With DFT-PBEsol, we obtain for the (100) surface of Cu6Zn (C2/m) (15.4 Å film) a work function of 4.67 eV. With PBE+D3, we obtain for GeN4Si2 (Imma) (remark: doubtful: it includes the strain energy of another functional's geometry) an energy of mixing from Ge3N4 and Si3N4 in the Fd-3m structure of 70.46 meV/atom.